Simulation summary

trigonal CsCaIrCl₆ (space group P312) / r2SCAN+rVV10 / energy of formation: -1.77 eV per atom